When a vacancy of Se in zinc-blende ZnSe (space group F-43m) (net spin 0 μB at charge +2 and 1 μB at charge +1) is calculated with DD-r2SCAN (remark: one charge is never the lowest (negative U); one vibration describes it poorly; from an extrapolated curve; such barriers missed their lab check, and real ones can be far lower), the classical capture barrier from the configuration-coordinate curves (electron capture at charge +2) is 0.00 eV, the Marcus capture barrier (electron capture at charge +2) is 0.01 eV, the classical capture barrier from the configuration-coordinate curves (hole capture at charge +1) is 0.23 eV and the Marcus capture barrier (hole capture at charge +1) is 0.32 eV.
We ran transition-state theory with Eckart tunneling on r2SCAN-D4//ωB97X-D3(BJ) on the gas-phase insertion Ti(CH3)2Cp2 + SiCl2 → Ti(SiCl2CH3)(CH3)Cp2 (remark: the same calculation in ωB97M-V missed its lab check on rates; overstated, as the saddle lies below the reactants; may be far slower at low pressure) and found that its log10 of the rate constant in cm³ molecule⁻¹ s⁻¹ (100 °C, high-pressure limit) is -14.0, its log10 of the rate constant in cm³ molecule⁻¹ s⁻¹ (200 °C, high-pressure limit) is -14.3, its log10 of the rate constant in cm³ molecule⁻¹ s⁻¹ (300 °C, high-pressure limit) is -14.5 and its log10 of the rate constant in cm³ molecule⁻¹ s⁻¹ (400 °C, high-pressure limit) is -14.6.
When Sc on the Si site (ScSi) in Si2CN4 (space group Aea2) is calculated with DD-RSH-CAM (remark: less sure for a partly filled d or f shell; the carriers may be the host's own; a charge may not be stable; this method missed its lab check), the transition level above valence band (+1/0) is 0.94 eV and the transition level below conduction band (+1/0) is 6.52 eV.
When layered hexagonal AlN alloyed with Zn and Ge (4.17% and 4.17% of the cation sublattice, respectively), flat layers imposed (zero stress, one Al44Zn2Ge2N48 special quasirandom structure (SQS)) is calculated with LDA (remark: not checked against measurements), the energy relative to the wurtzite phase is 217.9 meV per formula unit.
We ran ωB97X-D3(BJ) on gaseous YCl3(NMe3)⁻ (doublet, anion of: trichloro(trimethylamine)yttrium) and found that its Hirshfeld charge on the Y atom is 0.10 e, its Hirshfeld charge on each Cl atom is -0.37 e, its Hirshfeld charge on the trimethylamine ligand is 0.01 e, its Hirshfeld spin population on the Y atom is 0.90, its Hirshfeld spin population on each Cl atom is 0.02 and its Hirshfeld spin population on the trimethylamine ligand is 0.03.
When gaseous Hf(SiCl3)(NMe2)3 (name: tris(dimethylamido)(trichlorosilyl)hafnium) is calculated with ωB97M-V without VV10//ωB97X-D3(BJ), the dipole moment is 5.94 D.
When Hf on Ti's site at the top of the slip by 1/3[-12-10] on (10-10) in Ti (space group P63/mmc) is calculated with r2SCAN (remark: not checked against measurements; this method probably overstates the magnetism), the segregation energy (on the site nearest the fault plane, negative if bound) is -0.221 eV.
We ran r2SCAN on hydrogen at the [1-10] tilt Σ11 (113) symmetric coincidence-site-lattice grain boundary in FCC Au (areal solute density 1/0.71 nm⁻²) (remark: this method missed its lab check) and found that its segregation energy from an interstitial site in bulk Au (negative if bound) (most stable site) is -0.24 eV.